Calculated properties

Task: estimate the vdW-DF2 result for a (010)-oriented GaAl5Sb6 surface (space group Cm) (6.6 Å slab) (remark: doubtful: it includes the strain energy of another functional's geometry).
Answer: surface formation energy 0.58 J m⁻²

Q: What does PET-MAD-S 1.6 (machine-learned potential) give for a (11-20)-oriented GeSiCSn surface (space group R3m) (5.7 Å slab)?
A: The surface formation energy is 1.25 J m⁻².

Q: What does DFT-PBE give for a (110)-oriented cubic InN surface (3.6 Å slab)?
A: The surface formation energy is 1.05 J m⁻².

Q: What does RPBE+D3 give for a (100)-oriented Li3PSe4 surface (space group I-42m) (11.9 Å slab) (remark: doubtful: it includes the strain energy of another functional's geometry)?
A: The surface formation energy is 0.49 J m⁻².

Task: estimate the vdW-DF-C09 result for a (100)-oriented Hf2SrBaO6 surface (space group I-42m) (11.7 Å slab) (remark: doubtful: it includes the strain energy of another functional's geometry).
Answer: surface formation energy 1.59 J m⁻²

Task: estimate the CHGNet 0.3.0 (machine-learned potential) result for a (0001)-oriented IrMn3 surface (space group P63/mmc) (6.0 Å slab).
Answer: surface formation energy 1.35 J m⁻²

Task: estimate the DFT-PBEsol result for a (001)-oriented orthorhombic perovskite ZnNaF3 surface (10.8 Å slab).
Answer: surface formation energy 0.50 J m⁻²

Q: What does DFT-PBE give for the (0001) surface of HfC (space group P63/mmc) (9.3 Å film)?
A: The surface formation energy is 1.61 J m⁻².
When HfC (phase not stated) is measured, the mean surface energy is 2.13 J/m² (1723 K, multiphase equilibrium).

Task: estimate the DFT-PBEsol result for a (11-20)-oriented Sn2CGe surface (space group P3m1) (7.9 Å slab) (remark: doubtful: it includes the strain energy of another functional's geometry).
Answer: surface formation energy 0.54 J m⁻²

Task: estimate the PET-OMat-S (machine-learned potential) result for a (110)-oriented InSc4N5 surface (space group I4/mmm) (6.8 Å slab).
Answer: surface formation energy 1.03 J m⁻²

Q: What does PW91 give for the (110) surface of MgIn (space group P4/mmm) (9.3 Å film) (remark: doubtful: it includes the strain energy of another functional's geometry)?
A: The surface formation energy is 0.52 J m⁻².

Q: What does SevenNet-l3i5 (machine-learned potential) give for a (11-20)-oriented Cd3MgSSe3 surface (space group R3m) (10.6 Å slab)?
A: The surface formation energy is 0.34 J m⁻².